Computed values

triclinic SrSiB<sub>2</sub>O<sub>6</sub> (P1, triclinic) was studied in DFT-r2SCAN, where its mass density equals 3.74 g/cm³, its decomposition energy ΔE<sub>d</sub> (compound minus competing phases) equals 65 meV atom⁻¹ and its crystal binding energy relative to isolated atoms equals 6.50 eV atom⁻¹.
Within r2SCAN+U, tetragonal CoAs<sub>2</sub>O<sub>4</sub> (P4<sub>2</sub>/mbc, tetragonal) is found to have a mass density of 4.56 g/cm³ and a decomposition energy ΔE<sub>d</sub> (compound minus competing phases) of -13 meV atom⁻¹.
Within r2SCAN+U, NiFeHTeO6 (P1) is found to have a K<sub>0</sub> of 142 GPa.
rhombohedral barium strontium lead telluride Ba<sub>3</sub>Sr<sub>2</sub>Pb<sub>2</sub>Te<sub>4</sub> (R-3m, rhombohedral) was studied in optB86b-vdW, where its E<sub>f</sub> equals -1.44 eV atom⁻¹.
Within DFT-r2SCAN, the (112) surface plane of tetragonal strontium cobalt phosphide SrCoP (I4<sub>1</sub>md, tetragonal) is found to have a γ<sub>surf</sub> of 0.83 J m⁻².
orthorhombic scandium aluminum nitride Sc<sub>4</sub>AlN<sub>5</sub> (Cmc2<sub>1</sub>, orthorhombic) was studied in DFT-r2SCAN, where its net magnetization equals 0.00 Bohr magnetons per atom.
Within DFT-r2SCAN, the (001) surface plane of tetragonal LaBiOSeS (P4/nmm, tetragonal) is found to have a γ<sub>surf</sub> of 0.14 J m⁻².
B1 BaS was studied in diffusion Monte Carlo on cohesion (with LDA's fixed nodes), where its cohesive energy E<sub>coh</sub> from diffusion quantum Monte Carlo equals 4.84 eV atom⁻¹. Experimentally, it has a cohesive energy of 4.7 eV per atom (from formation heats).
The (001) surface plane of monoclinic B<sub>7</sub>Se<sub>3</sub> (C2/m, monoclinic) was studied in r2SCAN+rVV10, where its workfunction equals 4.93 eV.
Within r2SCAN+rVV10, Fe2PdS4 (Pmn21) is found to have a mass density of 6.02 g/cm³, a decomposition energy ΔE<sub>d</sub> (compound minus competing phases) of 82 meV atom⁻¹, a crystal binding energy relative to isolated atoms of 4.25 eV atom⁻¹ and a DOS at E<sub>F</sub> of 0.20 per eV per atom.
Within DFT-r2SCAN, Cr2CoP3 (Pnma) is found to have an atomic volume of 12.5 Å3/atom.
Within DFT-r2SCAN, Ca4HfAs4 (P-421c) is found to have an atomic volume of 27.6 Å3/atom.
monoclinic strontium manganese oxide SrMn<sub>3</sub>O<sub>4</sub> (P2<sub>1</sub>, monoclinic) was studied in r2SCAN+U, where its E<sub>f</sub> equals -2.18 eV atom⁻¹.
Within r2SCAN+U, rhombohedral indium molybdenum oxide In<sub>3</sub>MoO<sub>6</sub> (R3, rhombohedral) is found to have an elastic shear modulus of 68 GPa and a modulus of elasticity of 181 GPa.
The (061) surface plane of orthorhombic tungsten manganese boride W<sub>2</sub>MnB<sub>2</sub> (Cmmm, orthorhombic) was studied in DFT-r2SCAN, where its workfunction equals 4.76 eV.
hexagonal Zn<sub>3</sub>BN<sub>3</sub> (P-6, hexagonal) was studied in DFT-r2SCAN, where its E<sub>f</sub> equals -0.20 eV atom⁻¹.
triclinic iron silicide FeSi<sub>3</sub> (P-1, triclinic) was studied in DFT-r2SCAN, where its atomic volume equals 14.0 Å3/atom.
The (110) surface of Mg2GaSbN4 (Pmn21) was studied in DFT-r2SCAN, where its γ<sub>surf</sub> equals 1.44 J m⁻².
Within r2SCAN+DMFT at 600 K with a fixed double counting, paramagnetic, trigonal sodium nickel nitride Na<sub>2</sub>NiN (P-3m1, trigonal) (double counting: fixed, bands: r2scan, kelvin: 600) is found to have a calculated paramagnetic-phase band gap from dynamical mean-field theory of 0.0 eV, a m*/m<sub>band</sub> (DMFT) of 1.38, a DMFT Sommerfeld coefficient per mole of formula units of 3.6 mJ/(mol K²), a largest long-lived local moment along one axis in paramagnetic DMFT of 0.12 μB and a largest DMFT instantaneous local moment m<sub>inst</sub> along the spin quantisation axis of 1.07 μB.
monoclinic SiPN<sub>3</sub> (Cc, monoclinic) was studied in DFT-HSE06, where its calculated lowest direct bandgap equals 5.84 eV.
Within r2SCAN+U, triclinic ruthenium vanadium oxide RuV<sub>2</sub>O<sub>5</sub> (P1, triclinic) is found to have a mass density of 5.64 g/cm³, a decomposition energy ΔE<sub>d</sub> (compound minus competing phases) of 56 meV atom⁻¹ and a DOS at E<sub>F</sub> of 0.12 per eV per atom.
Within DFT-r2SCAN, tetragonal chromium niobium oxide CrNb<sub>12</sub>O<sub>10</sub> (P4/mmm, tetragonal) is found to have an E<sub>f</sub> of -1.88 eV atom⁻¹.
Within r2SCAN+rVV10, Ti3S4F (P21/c) is found to have an atomic volume of 16.9 Å3/atom.
Within PET-MAD, harmonic, on a structure that the potential relaxed and DFT didn't, Sc2SbTe5 (Pm) is found to have a frequency of the softest zone-centre optic mode with a machine-learning interatomic potential (negative when imaginary) of 15 cm-1, a highest Γ-point phonon frequency without LO-TO splitting (machine-learning potential) of 259 cm-1, a minimum phonon frequency over cell-doubling q-points with a machine-learned interatomic potential (negative values denote imaginary frequencies) of 6 cm-1, a largest imaginary phonon frequency from a machine-learning potential (given as negative, 0 if none) of 0 cm-1, an upper limit of the phonon spectrum predicted by an ML potential of 265 cm-1 and a mean phonon frequency ⟨ω⟩ (MLIP) of 112 cm-1.